DFT results

FeSi2P3 (Imm2), double counting: fixed, bands: pbesol, kelvin: 600
functional: PBEsol+DMFT at 600 K with a fixed double counting, paramagnetic
DMFT bandgap E_g in the PM phase: 0.0 eV
maximum persistent local magnetic moment along one axis in the paramagnetic state (DMFT): 1.71 μB
largest instantaneous local magnetic moment along one axis from DMFT: 2.14 μB

TiWN2 (P4/mmm)
functional: PBEsol+DMFT at 600 K with a fixed double counting, paramagnetic
DMFT bandgap E_g in the PM phase: 0.0 eV
DMFT mass renormalization: 1.09
DMFT-calculated electronic heat capacity coefficient per f.u.: 5.3 mJ/(mol K²)
largest instantaneous local magnetic moment along one axis from DMFT: 1.49 μB
maximum persistent local magnetic moment along one axis in the paramagnetic state (DMFT): 0.10 μB

L10 FeNi (P4/mmm)
functional: r2SCAN+DMFT at 600 K with a fixed double counting, paramagnetic
DMFT bandgap E_g in the PM phase: 0.0 eV
largest instantaneous local magnetic moment along one axis from DMFT: 2.47 μB
maximum persistent local magnetic moment along one axis in the paramagnetic state (DMFT): 2.00 μB

TiNb2Co4Zn (P4/mmm), double counting: fixed, bands: pbesol, kelvin: 600
functional: PBEsol+DMFT at 600 K with a fixed double counting, paramagnetic
DMFT bandgap E_g in the PM phase: 0.0 eV
DMFT mass renormalization: 1.70
DMFT-calculated electronic heat capacity coefficient per f.u.: 39.2 mJ/(mol K²)
maximum persistent local magnetic moment along one axis in the paramagnetic state (DMFT): 0.48 μB
largest instantaneous local magnetic moment along one axis from DMFT: 1.75 μB

BeNiScO4 (Pnma), double counting: following, bands: pbesol, kelvin: 300
functional: PBEsol+DMFT at 300 K, paramagnetic
DMFT bandgap E_g in the PM phase: 0.0 eV
maximum persistent local magnetic moment along one axis in the paramagnetic state (DMFT): 0.98 μB
largest instantaneous local magnetic moment along one axis from DMFT: 1.35 μB

LaFe5P3 (Cmcm), double counting: fixed, bands: r2scan, kelvin: 600
functional: r2SCAN+DMFT at 600 K with a fixed double counting, paramagnetic
DMFT bandgap E_g in the PM phase: 0.0 eV
largest instantaneous local magnetic moment along one axis from DMFT: 1.96 μB

LiRuGe (Cmcm)
functional: r2SCAN+DMFT at 600 K with a fixed double counting, paramagnetic
DMFT bandgap E_g in the PM phase: 0.0 eV
DMFT mass renormalization: 1.11
DMFT-calculated electronic heat capacity coefficient per f.u.: 2.3 mJ/(mol K²)
largest instantaneous local magnetic moment along one axis from DMFT: 1.42 μB
maximum persistent local magnetic moment along one axis in the paramagnetic state (DMFT): 0.06 μB

ThTcCo (Imma), double counting: fixed, kelvin: 600
functional: PBEsol+DMFT at 600 K with a fixed double counting, paramagnetic
DMFT bandgap E_g in the PM phase: 0.0 eV
DMFT mass renormalization: 1.60
DMFT-calculated electronic heat capacity coefficient per f.u.: 15.8 mJ/(mol K²)
maximum persistent local magnetic moment along one axis in the paramagnetic state (DMFT): 0.50 μB
largest instantaneous local magnetic moment along one axis from DMFT: 1.74 μB

AlVBO4 (Pnma), u: 4.0, double counting: following, bands: r2scan, kelvin: 600
functional: r2SCAN+DMFT at 600 K with U = 4 eV, paramagnetic
DMFT bandgap E_g in the PM phase: 3.7 eV
maximum persistent local magnetic moment along one axis in the paramagnetic state (DMFT): 2.95 μB
largest instantaneous local magnetic moment along one axis from DMFT: 3.02 μB

YFeGeH (P4/nmm), double counting: fixed, bands: pbesol, kelvin: 600
functional: PBEsol+DMFT at 600 K with a fixed double counting, paramagnetic
DMFT bandgap E_g in the PM phase: 0.0 eV
DMFT mass renormalization: 2.94
DMFT-calculated electronic heat capacity coefficient per f.u.: 26.6 mJ/(mol K²)
maximum persistent local magnetic moment along one axis in the paramagnetic state (DMFT): 1.44 μB
largest instantaneous local magnetic moment along one axis from DMFT: 2.18 μB

Cr5B3 (I4/mcm)
functional: r2SCAN+DMFT at 600 K with a fixed double counting, paramagnetic
DMFT bandgap E_g in the PM phase: 0.0 eV
DMFT mass renormalization: 1.25
DMFT-calculated electronic heat capacity coefficient per f.u.: 15.5 mJ/(mol K²)
largest instantaneous local magnetic moment along one axis from DMFT: 1.87 μB
maximum persistent local magnetic moment along one axis in the paramagnetic state (DMFT): 0.16 μB
lab value: band gap 0 eV (metallic, no gap)

Co2PdPtGe2 (Amm2), double counting: fixed, bands: r2scan, kelvin: 600
functional: r2SCAN+DMFT at 600 K with a fixed double counting, paramagnetic
DMFT bandgap E_g in the PM phase: 0.0 eV
maximum persistent local magnetic moment along one axis in the paramagnetic state (DMFT): 0.55 μB
largest instantaneous local magnetic moment along one axis from DMFT: 1.46 μB

CoAl4 (Cmmm)
functional: r2SCAN+DMFT at 600 K with a fixed double counting, paramagnetic
DMFT bandgap E_g in the PM phase: 0.0 eV
DMFT mass renormalization: 1.07
DMFT-calculated electronic heat capacity coefficient per f.u.: 2.4 mJ/(mol K²)
largest instantaneous local magnetic moment along one axis from DMFT: 1.25 μB
maximum persistent local magnetic moment along one axis in the paramagnetic state (DMFT): 0.00 μB

ThFeSi3 (I4mm), double counting: fixed, bands: pbesol, kelvin: 600
functional: PBEsol+DMFT at 600 K with a fixed double counting, paramagnetic
DMFT bandgap E_g in the PM phase: 0.0 eV
DMFT mass renormalization: 1.14
DMFT-calculated electronic heat capacity coefficient per f.u.: 5.8 mJ/(mol K²)
DMFT persistent local moment: 0.13 μB
largest instantaneous local magnetic moment along one axis from DMFT: 1.65 μB

LaFeSiH (P4/nmm), double counting: fixed, bands: pbesol, kelvin: 600
functional: PBEsol+DMFT at 600 K with a fixed double counting, paramagnetic
DMFT bandgap E_g in the PM phase: 0.0 eV
DMFT mass renormalization: 1.30
DMFT-calculated electronic heat capacity coefficient per f.u.: 6.3 mJ/(mol K²)
maximum persistent local magnetic moment along one axis in the paramagnetic state (DMFT): 0.30 μB
largest instantaneous local magnetic moment along one axis from DMFT: 1.72 μB
lab value: LaFeSiH (ZrCuSiAs type, P4/nmm): band gap 0 eV (a metal, no gap)

Ti3Fe4Ge (Im-3m), double counting: fixed, bands: pbesol, kelvin: 600
functional: PBEsol+DMFT at 600 K with a fixed double counting, paramagnetic
DMFT bandgap E_g in the PM phase: 0.0 eV
DMFT mass renormalization: 1.31
DMFT-calculated electronic heat capacity coefficient per f.u.: 3.3 mJ/(mol K²)
maximum persistent local magnetic moment along one axis in the paramagnetic state (DMFT): 0.07 μB
largest instantaneous local magnetic moment along one axis from DMFT: 1.66 μB